Relaxed structures from a DFT study of interstitial H at the P core of the perfect 60° dislocation in InP (F-43m)

They can include metastable forms and reference structures, such as a clean host or a free molecule. Learned potentials proposed many of the starting structures, and made any amorphous part.

The defect in the dipole's cell (HIn288P288, charge +1), relaxed in r2SCAN:
577
Lattice="19.6787 -20.5315 -0.9592 23.5939 20.5315 0.4259 0 0 16.707" pbc="T T T"
P 11.494 -0.818 -0.163
P 23.935 -3.848 -0.06
In 19.064 -2.974 -0.065
In 26.346 -2.99 -0.053
P 16.72 -3.883 0.039
P 21.714 -7.256 0.125
P 29.091 -7.189 0.14
In 24.12 -6.408 0.093
P 31.575 -3.568 0.094
P 21.512 -17.531 0.211
In 23.966 -16.652 0.205
P 24.135 -14.088 0.225
In 26.58 -13.253 0.231
P 26.642 -10.669 0.193
In 21.779 -9.817 0.201
In 29.077 -9.801 0.219
In 16.912 -6.427 0.206
In 31.517 -6.224 0.194
In 16.807 -16.682 0.271
P 16.951 -14.129 0.337
In 19.344 -13.241 0.263
P 19.38 -10.684 0.261
In 14.627 -9.859 0.396
P 14.555 -7.327 0.404
In 12.075 -3.283 0.417
In 34.202 -2.891 0.41
P 12.245 -10.715 0.534
In 9.815 -6.648 0.64
P 42.136 -0.466 0.585
In 37.469 0.436 0.617
P 34.997 -0.414 0.697
P 7.399 -7.341 0.763
P 9.769 -4.149 0.796
P 38.002 2.956 0.77
In 5.352 -2.941 0.928
In 33.45 4.065 0.942
In 35.859 7.3 0.89
P 33.442 6.571 1.002
P 6.014 -0.438 1.135
H 11.296 -0.307 1.148
In 1.311 0.47 1.107
P 31.092 3.184 1.07
In 31.012 10.673 1.105
In 8.492 0.405 1.192
P 9.208 2.895 1.196
In 28.658 7.349 1.175
P 28.614 9.873 1.207
In 11.794 3.642 1.316
P 11.771 6.27 1.265
P 26.31 6.421 1.304
In 14.193 7.219 1.329
P 14.207 9.83 1.26
P 21.485 9.813 1.343
In 16.646 10.675 1.327
In 23.883 10.692 1.307
P 23.948 13.249 1.345
P 16.725 13.258 1.329
In 26.341 14.151 1.297
In 26.448 3.877 1.358
P 19.117 6.391 1.385
In 21.522 7.252 1.371
In 19.171 14.094 1.368
P 19.399 16.656 1.435
P 26.54 16.703 1.392
In 21.856 17.546 1.438
P 14.908 -0.541 1.508
P 16.861 2.961 1.453
P 24.107 2.958 1.47
In 19.273 3.829 1.477
In 17.276 0.413 1.632
P 22.162 -0.464 1.724
P 29.32 -0.42 1.715
In 24.527 0.427 1.712
P 20.285 -3.85 2.044
In 22.668 -2.989 2.004
In 31.421 0.859 2.024
P 27.68 -3.803 2.071
In 15.51 -3.016 2.101
In 30.12 -2.894 2.12
P 25.375 -7.244 2.193
In 20.492 -6.402 2.207
In 27.798 -6.381 2.211
P 17.935 -17.571 2.35
In 20.352 -16.658 2.306
P 20.523 -14.1 2.346
In 22.938 -13.23 2.314
P 22.992 -10.665 2.291
P 30.277 -10.719 2.322
In 25.413 -9.818 2.275
P 18.112 -7.276 2.296
P 32.73 -7.16 2.306
In 15.807 -13.24 2.436
In 18.192 -9.825 2.354
P 15.811 -10.701 2.473
In 13.369 -6.503 2.511
In 35.202 -6.387 2.455
P 13.233 -3.971 2.529
P 35.39 -3.809 2.506
In 11.05 -9.916 2.639
In 37.908 -2.992 2.568
P 11.016 -7.405 2.711
P 38.563 -0.486 2.698
In 41.014 0.432 2.679
In 34.047 0.682 2.827
In 6.28 -6.447 2.872
In 8.766 -3.181 2.928
In 36.95 3.92 2.872
P 6.368 -3.908 2.998
P 34.557 3.164 3.009
P 37.014 6.446 2.963
In 32.259 7.373 3.107
P 2.445 -0.426 3.189
In 4.906 0.474 3.237
In 29.917 4.049 3.17
P 32.219 9.886 3.178
P 9.523 -0.735 3.27
P 5.475 2.999 3.25
In 7.983 3.804 3.284
P 8.102 6.385 3.284
P 29.868 6.557 3.25
In 10.564 7.197 3.344
In 13.004 10.749 3.335
In 27.443 10.724 3.308
P 13.146 2.856 3.413
P 15.455 6.379 3.431
In 25.114 7.28 3.396
P 17.862 9.814 3.421
P 25.066 9.83 3.389
In 20.283 10.668 3.432
P 27.477 13.263 3.372
In 22.778 14.113 3.442
In 13.599 0.288 3.513
P 27.646 3.011 3.452
In 15.566 3.798 3.512
In 22.899 3.841 3.547
P 22.735 6.395 3.462
In 17.88 7.241 3.465
P 20.362 13.233 3.453
P 23.007 16.67 3.518
In 25.426 17.59 3.494
P 20.518 2.968 3.584
P 18.539 -0.456 3.764
P 25.759 -0.471 3.835
In 20.917 0.426 3.776
In 28.077 0.499 3.765
P 23.935 -3.847 4.118
In 19.057 -2.974 4.111
In 26.346 -2.989 4.123
P 16.712 -3.878 4.214
P 21.714 -7.256 4.302
P 29.091 -7.188 4.317
In 24.12 -6.408 4.27
P 31.575 -3.567 4.271
P 21.515 -17.533 4.387
In 16.807 -16.682 4.447
In 23.969 -16.654 4.383
P 24.136 -14.089 4.402
In 26.581 -13.255 4.41
In 19.345 -13.241 4.44
P 19.381 -10.684 4.438
P 26.643 -10.67 4.371
In 21.779 -9.816 4.378
In 29.077 -9.8 4.398
In 16.912 -6.421 4.383
In 31.518 -6.223 4.371
P 11.427 -0.631 4.4
P 16.951 -14.129 4.514
In 14.626 -9.857 4.573
P 14.558 -7.325 4.586
In 12.054 -3.085 4.632
In 34.203 -2.891 4.587
P 12.245 -10.713 4.711
In 9.823 -6.623 4.818
P 42.139 -0.466 4.76
In 37.471 0.436 4.793
P 7.409 -7.332 4.941
P 34.999 -0.415 4.873
P 38.002 2.956 4.947
P 9.8 -4.131 4.98
In 5.35 -2.933 5.108
In 33.449 4.066 5.119
In 35.859 7.301 5.067
P 31.092 3.184 5.246
P 33.442 6.572 5.179
P 6.046 -0.448 5.315
In 8.573 0.397 5.339
In 1.316 0.467 5.283
In 31.015 10.682 5.283
P 9.216 2.905 5.372
P 11.774 6.262 5.441
In 28.66 7.352 5.352
P 14.208 9.83 5.437
P 28.618 9.877 5.384
In 11.795 3.622 5.476
In 26.449 3.878 5.535
P 26.312 6.423 5.481
In 14.19 7.218 5.504
In 21.522 7.253 5.548
P 21.486 9.814 5.519
In 16.646 10.676 5.504
In 23.884 10.693 5.484
P 23.949 13.249 5.522
P 16.725 13.258 5.505
In 19.172 14.094 5.545
In 26.342 14.151 5.474
P 16.861 2.962 5.629
P 24.108 2.96 5.647
P 19.117 6.393 5.562
P 19.4 16.656 5.612
P 26.541 16.701 5.569
In 21.857 17.546 5.615
P 14.934 -0.546 5.679
In 19.271 3.83 5.654
In 17.279 0.416 5.817
P 22.16 -0.462 5.9
P 29.32 -0.42 5.892
In 24.525 0.427 5.889
P 20.283 -3.849 6.218
P 27.68 -3.803 6.248
In 22.666 -2.988 6.179
In 31.422 0.858 6.197
In 15.506 -3.011 6.287
In 30.12 -2.894 6.297
P 25.375 -7.244 6.37
In 20.491 -6.401 6.383
In 27.797 -6.38 6.388
P 17.936 -17.572 6.526
In 20.353 -16.659 6.481
P 20.523 -14.101 6.522
In 22.939 -13.231 6.491
P 22.992 -10.666 6.467
P 30.277 -10.721 6.499
In 18.191 -9.823 6.529
In 25.413 -9.818 6.452
P 18.112 -7.275 6.471
P 32.73 -7.16 6.483
In 15.807 -13.24 6.612
P 15.811 -10.701 6.649
In 35.202 -6.387 6.631
In 13.361 -6.487 6.683
P 13.225 -3.963 6.686
P 35.39 -3.809 6.683
In 37.907 -2.992 6.745
In 11.049 -9.912 6.816
P 11.014 -7.403 6.888
P 38.563 -0.486 6.875
In 41.014 0.431 6.854
In 6.281 -6.444 7.049
In 34.047 0.682 7.002
In 36.95 3.92 7.048
In 8.768 -3.173 7.098
P 37.014 6.446 7.139
P 6.37 -3.908 7.175
P 34.557 3.163 7.185
In 29.917 4.049 7.347
In 32.259 7.374 7.283
P 2.449 -0.428 7.366
In 4.917 0.463 7.4
P 5.477 2.993 7.427
P 29.868 6.557 7.427
P 32.219 9.887 7.354
P 9.525 -0.732 7.455
In 7.984 3.799 7.457
P 8.104 6.382 7.461
In 10.566 7.192 7.516
In 13.004 10.748 7.511
In 27.444 10.725 7.485
P 27.479 13.263 7.549
In 13.562 0.271 7.64
P 13.141 2.848 7.58
P 27.646 3.011 7.628
P 15.453 6.375 7.606
P 22.736 6.396 7.639
In 17.877 7.238 7.641
In 25.114 7.281 7.573
P 17.862 9.813 7.597
P 25.067 9.83 7.566
In 20.282 10.668 7.609
P 20.362 13.233 7.63
In 22.778 14.113 7.618
In 15.558 3.791 7.685
In 22.898 3.842 7.724
P 23.007 16.67 7.695
In 25.426 17.59 7.67
P 20.518 2.968 7.76
P 18.544 -0.455 7.945
In 28.077 0.5 7.942
P 25.759 -0.471 8.011
In 20.919 0.427 7.956
P 23.934 -3.847 8.293
In 19.057 -2.973 8.287
In 26.345 -2.988 8.3
In 24.119 -6.407 8.446
P 16.715 -3.88 8.393
P 31.575 -3.568 8.448
P 26.643 -10.67 8.547
P 21.714 -7.255 8.477
P 29.091 -7.189 8.494
In 31.517 -6.223 8.548
P 21.514 -17.533 8.563
In 16.808 -16.684 8.623
In 23.969 -16.656 8.555
P 24.137 -14.09 8.578
In 26.581 -13.255 8.584
In 19.345 -13.241 8.616
P 19.38 -10.684 8.614
In 21.779 -9.816 8.554
In 29.077 -9.802 8.574
In 16.911 -6.421 8.559
P 11.42 -0.637 8.591
P 16.952 -14.13 8.689
In 14.625 -9.855 8.747
P 14.555 -7.324 8.753
In 12.063 -3.089 8.795
In 34.202 -2.891 8.763
P 12.245 -10.714 8.887
P 42.138 -0.467 8.936
In 9.822 -6.619 8.993
P 34.997 -0.414 9.05
In 37.47 0.436 8.97
P 7.409 -7.333 9.118
P 38.002 2.956 9.123
P 9.803 -4.129 9.152
In 35.859 7.301 9.243
In 5.349 -2.934 9.282
In 33.45 4.066 9.295
P 31.092 3.184 9.423
P 33.442 6.572 9.355
P 6.04 -0.45 9.495
In 8.569 0.387 9.514
In 1.314 0.467 9.455
In 28.66 7.352 9.529
In 31.015 10.682 9.459
P 9.212 2.899 9.55
In 11.791 3.616 9.64
P 11.773 6.258 9.615
P 14.208 9.828 9.613
P 28.618 9.876 9.56
In 26.341 14.15 9.649
In 26.448 3.878 9.711
P 19.116 6.391 9.738
P 26.311 6.422 9.658
In 14.188 7.214 9.678
In 21.52 7.252 9.724
P 21.485 9.813 9.696
In 16.645 10.674 9.68
In 23.883 10.692 9.66
P 23.948 13.248 9.699
P 16.724 13.257 9.682
In 19.171 14.093 9.721
P 26.539 16.7 9.746
P 14.922 -0.552 9.842
P 16.858 2.959 9.803
P 24.107 2.959 9.824
In 19.267 3.827 9.829
P 19.399 16.655 9.788
In 21.856 17.546 9.79
In 17.265 0.41 9.989
P 22.163 -0.463 10.078
P 29.32 -0.42 10.068
In 24.528 0.427 10.066
P 20.284 -3.85 10.395
P 27.68 -3.803 10.424
In 22.667 -2.989 10.357
In 31.421 0.859 10.377
P 25.375 -7.244 10.546
In 15.506 -3.005 10.461
In 30.12 -2.894 10.473
P 22.991 -10.665 10.643
In 25.413 -9.818 10.628
P 18.112 -7.275 10.648
In 20.491 -6.401 10.559
In 27.797 -6.381 10.564
P 17.936 -17.572 10.703
In 20.353 -16.659 10.657
P 20.523 -14.101 10.699
In 22.938 -13.23 10.665
P 30.277 -10.724 10.676
In 18.191 -9.824 10.706
P 32.729 -7.161 10.66
In 15.807 -13.242 10.787
P 15.812 -10.704 10.82
In 35.202 -6.388 10.808
In 13.363 -6.496 10.853
P 13.23 -3.975 10.852
P 35.39 -3.81 10.859
In 37.907 -2.993 10.921
In 11.049 -9.916 10.991
In 41.014 0.431 11.03
P 11.014 -7.406 11.061
P 38.563 -0.486 11.051
In 6.28 -6.447 11.223
In 34.047 0.682 11.18
In 36.95 3.919 11.225
P 6.368 -3.91 11.35
In 8.766 -3.179 11.266
P 37.014 6.446 11.316
P 34.557 3.163 11.362
P 2.438 -0.428 11.542
In 29.917 4.048 11.524
In 32.258 7.372 11.46
P 32.218 9.885 11.531
P 9.526 -0.738 11.641
In 4.901 0.467 11.566
P 5.474 2.994 11.603
In 7.981 3.802 11.627
P 8.103 6.383 11.638
P 29.868 6.556 11.603
In 10.567 7.189 11.689
In 25.114 7.28 11.75
P 25.066 9.829 11.742
In 13.004 10.747 11.686
In 27.443 10.723 11.661
P 27.477 13.262 11.725
In 13.549 0.267 11.797
P 13.137 2.844 11.751
P 27.646 3.01 11.805
P 15.451 6.371 11.782
P 22.735 6.395 11.815
In 17.876 7.236 11.817
P 17.86 9.811 11.774
In 20.281 10.666 11.785
P 20.36 13.231 11.806
In 22.776 14.112 11.794
In 25.421 17.589 11.843
P 20.516 2.967 11.936
In 15.557 3.787 11.859
In 22.897 3.841 11.9
P 23.003 16.669 11.871
P 18.547 -0.459 12.114
In 20.921 0.426 12.131
In 28.077 0.499 12.119
P 25.759 -0.472 12.189
P 23.935 -3.847 12.47
In 19.058 -2.976 12.463
In 26.346 -2.989 12.477
In 24.119 -6.408 12.623
P 16.714 -3.879 12.569
P 31.575 -3.568 12.624
P 21.513 -17.532 12.74
In 23.967 -16.652 12.73
P 26.643 -10.67 12.724
In 21.779 -9.816 12.73
In 29.077 -9.802 12.749
P 21.713 -7.256 12.655
P 29.091 -7.189 12.67
In 16.912 -6.42 12.736
In 31.517 -6.224 12.724
In 16.808 -16.683 12.8
P 24.135 -14.087 12.754
In 26.58 -13.255 12.76
In 19.344 -13.241 12.792
P 19.38 -10.684 12.79
P 11.42 -0.65 12.776
P 16.951 -14.129 12.867
In 14.629 -9.867 12.92
P 14.562 -7.338 12.92
In 12.066 -3.106 12.948
In 34.202 -2.891 12.94
P 12.245 -10.716 13.063
P 42.135 -0.466 13.114
In 37.471 0.436 13.146
In 9.822 -6.631 13.168
P 34.999 -0.415 13.226
P 7.407 -7.336 13.293
P 9.806 -4.138 13.32
P 38.002 2.956 13.3
In 5.34 -2.937 13.45
In 35.858 7.299 13.419
In 33.449 4.064 13.472
P 33.441 6.57 13.532
In 1.31 0.468 13.633
P 31.091 3.183 13.599
In 31.014 10.678 13.635
P 6.016 -0.447 13.667
In 8.524 0.4 13.656
P 9.203 2.897 13.726
In 28.659 7.35 13.706
P 28.616 9.874 13.737
In 11.784 3.609 13.805
P 11.772 6.252 13.793
P 26.311 6.421 13.834
P 14.207 9.827 13.79
In 23.882 10.691 13.837
In 26.338 14.148 13.824
In 26.448 3.877 13.888
P 19.115 6.389 13.914
In 14.187 7.214 13.851
In 21.52 7.251 13.901
P 21.484 9.812 13.872
In 16.645 10.674 13.856
P 23.946 13.248 13.875
P 16.724 13.257 13.859
In 19.171 14.093 13.898
P 26.532 16.699 13.921
P 14.926 -0.555 14.014
P 16.856 2.954 13.98
P 24.107 2.958 14
In 19.267 3.826 14.005
P 19.398 16.655 13.965
In 21.855 17.546 13.968
P 29.32 -0.421 14.245
In 17.278 0.404 14.157
In 24.527 0.427 14.243
P 22.162 -0.464 14.255
In 22.668 -2.989 14.533
P 20.284 -3.85 14.572
P 27.68 -3.804 14.601
In 15.518 -3.008 14.646
In 30.12 -2.895 14.65
In 31.422 0.857 14.551
P 25.375 -7.244 14.723
In 20.492 -6.402 14.737
In 27.797 -6.381 14.741
In 20.352 -16.658 14.834
In 22.937 -13.23 14.843
P 22.991 -10.665 14.82
In 25.412 -9.817 14.804
P 18.112 -7.276 14.824
P 32.729 -7.161 14.837
P 17.935 -17.571 14.88
P 20.522 -14.1 14.876
P 30.277 -10.723 14.851
In 18.191 -9.825 14.883
In 15.807 -13.24 14.966
P 15.81 -10.702 15.002
In 13.372 -6.529 15.02
In 35.202 -6.388 14.985
P 13.244 -4.006 14.999
P 35.39 -3.809 15.036
In 37.907 -2.992 15.099
In 11.048 -9.922 15.168
P 11.013 -7.411 15.238
P 38.562 -0.486 15.229
In 41.013 0.432 15.209
In 6.274 -6.456 15.398
In 8.751 -3.221 15.428
In 34.047 0.682 15.356
In 36.95 3.919 15.402
P 6.351 -3.917 15.522
P 34.557 3.163 15.539
P 37.013 6.446 15.493
In 32.258 7.37 15.636
P 2.436 -0.426 15.721
In 4.892 0.479 15.742
In 29.916 4.046 15.7
P 32.216 9.883 15.707
P 9.419 -0.74 15.81
P 5.471 3 15.78
In 7.979 3.802 15.808
P 8.101 6.383 15.815
P 29.867 6.554 15.78
In 27.441 10.721 15.837
P 13.138 2.886 15.947
In 10.563 7.191 15.863
In 25.113 7.278 15.926
P 25.064 9.828 15.919
In 13.004 10.747 15.863
P 27.471 13.259 15.901
In 13.73 0.385 16.015
P 27.646 3.009 15.982
In 15.58 3.81 16.041
P 15.454 6.384 15.96
P 22.734 6.394 15.992
In 17.882 7.241 15.994
P 17.862 9.814 15.951
In 20.283 10.668 15.962
P 20.361 13.233 15.983
In 22.777 14.112 15.972
P 23.004 16.67 16.049
In 25.423 17.589 16.022
P 20.517 2.966 16.112
In 22.898 3.841 16.076
P 18.543 -0.458 16.294
In 20.919 0.426 16.309
In 28.077 0.499 16.296
P 25.759 -0.472 16.366
